crystal  symmetry  theory  remark  energy of mixing from Ca2AgCu4As3 and Ca2AuCu4As3 in the P-4m2 structure [meV/atom]
Ca4AgAuCu8As6  I-42m  HSE06  doubtful: it includes the strain energy of another functional's geometry  -0.458